formula; case; theory; remark; result
gaseous RhCp(CO)(PH3); name: carbonyl(cyclopentadienyl)(phosphine)rhodium; G0W0@ωB97X-D3(BJ)//ωB97X-D3(BJ); not checked against measurements; "ionisation energy of occupied level 13, counted from the highest, degenerate levels grouped 15.2 eV; ionisation energy of occupied level 14, counted from the highest, degenerate levels grouped 17.6 eV; ionisation energy of occupied level 15, counted from the highest, degenerate levels grouped 18.0 eV; ionisation energy of occupied level 16, counted from the highest, degenerate levels grouped 18.1 eV; ionisation energy of occupied level 17, counted from the highest, degenerate levels grouped 21.5 eV; ionisation energy of occupied level 18, counted from the highest, degenerate levels grouped 22.5 eV"
gaseous NiI2; name: nickel diiodide; G0W0@ωB97X-D3(BJ)//ωB97X-D3(BJ); not checked against measurements; "ionisation energy of occupied level 13, counted from the highest, degenerate levels grouped 21.2 eV; ionisation energy of occupied level 14, counted from the highest, degenerate levels grouped 21.4 eV"
gaseous TiEtCl; name: chloro(ethyl)titanium; G0W0@ωB97X-D3(BJ)//ωB97X-D3(BJ); not checked against measurements; ionisation energy of occupied level 13, counted from the highest, degenerate levels grouped 24.6 eV
gaseous GeMe3(SiCl3); name: trimethyl(trichlorosilyl)germane; G0W0@ωB97X-D3(BJ)//ωB97X-D3(BJ); not checked against measurements; "ionisation energy of occupied level 13, counted from the highest, degenerate levels grouped 22.3 eV; ionisation energy of occupied level 14, counted from the highest, degenerate levels grouped 23.2 eV; ionisation energy of occupied level 15, counted from the highest, degenerate levels grouped 25.1 eV; ionisation energy of occupied level 16, counted from the highest, degenerate levels grouped 26.1 eV"